DFT results

## BaPtSn intermetallic (P213, no. 198)
DFT-r2SCAN results
E_f: -1.0 eV atom⁻¹

## hafnium tantalum nitride Hf2TaN4 (Fd-3m, no. 227), (311) surface plane
DFT-r2SCAN results
WF: 3.9 eV

## Ba4CeTiO8 (Cmmm)
DFT-r2SCAN results
rigidity modulus: 49 GPa
modulus of elasticity in tension: 128 GPa

## ScCuZn intermetallic (Amm2, no. 38), (211) surface plane
DFT-r2SCAN results
surface energy: 1.6 J m-2

## TaMoN (P4/nmm), (001) surface
DFT-r2SCAN results
adsorption energy E_ads of H at the r2SCAN level: -0.41 eV
ΔE_OH* (r2SCAN): -1.152 eV
r2SCAN adsorption energy of H relative to that of OH: 0.74 eV

## YSr2SbO6 (P21/c, no. 14)
derived from a search for surface states (r2SCAN) results
remark: may differ on a face or cut of like energy
fraction of the bulk semilocal band gap retained at the surface: 58 %

## KP3O8 (P-3, no. 147), (11-20) surface plane
DFT-r2SCAN results
surface energy: 0.6 J m-2

## Sc3GeSe2 (Immm, no. 71)
DFT-r2SCAN results
magnetic moment: 0.0 μ_B/atom

## gallium sesquitelluride (Cc, no. 9), (010) surface plane
band alignment in G0W0 (on r2SCAN's bands) results
ionisation energy of the most stable surface (G₀W₀): 5.70 eV
depth of the G0W0 conduction band minimum below the vacuum level at the most stable surface: 4.11 eV

## PdAg18N6Se5O18 (P1, no. 1)
DFT-r2SCAN results
magnetic moment: 0.0 μ_B/atom

## spinel Al2HgSe4
r2SCANh results
computed minimum direct band gap: 1.50 eV
computed band gap including spin-orbit coupling: 1.37 eV
mass density: 5.91 g/cc
energy relative to competing phases: 55 meV per atom
experimental value: density 6.06 g/cm³ (spinel, metastable high-pressure phase, X-ray density)

## lithium titanium oxide Li4Ti11O24 (P1, no. 1), (001) surface plane
DFT-r2SCAN results
remark: may be polar
surface energy: 1.1 J m-2

## wurtzite beryllium telluride (P63mc, no. 186), no spin
r2SCAN+rVV10 results
E_f: -0.5 eV atom⁻¹

## Ga2MgSiN4 (Pmn21, no. 31)
HSE06+D3 results
E_f: -1.0 eV atom⁻¹

## ScHf4TaGe4 (P4/m), (110) surface, slab: large
RPBE results
DFT-RPBE OH adsorption energy: -2.325 eV

## copper indium oxide CuIn5O8 (F-43m, no. 216), (100) surface plane
r2SCAN+rVV10 results
WF: 4.1 eV

## terbium zinc phosphide TbZn3P3 (P63/mmc, no. 194)
DFT-r2SCAN results
mass density: 5.49 g/cc
energy relative to competing phases: -20 meV per atom

## CrGaSbO6 (P42nm, no. 102)
r2SCAN+U results
OH adsorption free energy: 1.27 eV
OER overpotential: 0.53 V
reaction Gibbs energy ΔG of the OH-to-O step: 1.28 eV
unsigned offset of the step free energy ΔG(OH → O) from 1.6 eV: 0.32 eV

## delafossite silver indium oxide
DFT-HSE06 results
magnetic moment: 0.0 μ_B/atom

## indium mononitride (F-43m, no. 216)
DFT-HSE06 results
magnetic moment: 0.0 μ_B/atom

## Er2PdAl3 intermetallic (P63/mmc, no. 194)
DFT-r2SCAN results
remark: 4f moments left out
magnetic moment: 0.0 μ_B/atom

## CaSn2As2 (R-3m), (0001) surface
r2SCAN+rVV10 results
surface energy: 0.3 J m-2

## MgZr2O5 (Cmcm)
r2SCAN, at 300 K with vibrations results
vibrationally corrected r²SCAN volume at 300 K: 13.61 Å³/atom

## hafnium cobalt germanide Hf6Co16Ge7 (Fm-3m, no. 225)
DFT-r2SCAN results
K0: 187 GPa

## BaMg28CdZn2O32 (I4/mmm)
r2SCANh results
magnetic moment: 0.0 μ_B/atom

## VCrLaCaO6 (Pc, no. 7)
r2SCAN+U results
computed E_gap: 1.2 eV

## scandium telluride Sc8Te (I4/mmm, no. 139)
DFT-r2SCAN results
magnetic moment: 0.0 μ_B/atom

## barium palladium indium germanide BaPdIn2Ge (I4mm, no. 107), (112) surface plane
DFT-r2SCAN results
remark: on the Pd side of (112), O next to Ba and In, H to Ba and Pd
r2SCAN activation energy for dissociation of adsorbed H2O: 0.90 eV
dissociative adsorption barrier of gas-phase H2O (r2SCAN): 0.25 eV
r²SCAN transition state energy for dissociative chemisorption of H2O: 0.251 eV

## copper tin phosphide Cu4SnP10 (R3m, no. 160)
DFT-r2SCAN results
mass density: 4.18 g/cc
energy relative to competing phases: -25 meV per atom
crystal binding energy relative to isolated atoms: 3.70 eV atom⁻¹

## silver mercury aluminum selenide AgHg2AlSe4 (I-4, no. 82)
DFT-HSE06 results
computed minimum direct band gap: 0.92 eV

## TbAl4 intermetallic (Imma, no. 74), (105) surface plane
DFT-r2SCAN results
WF: 4.1 eV

## manganese titanium sulfide MnTi7S24 (P1, no. 1)
r2SCAN+rVV10 results
E_f: -1.1 eV atom⁻¹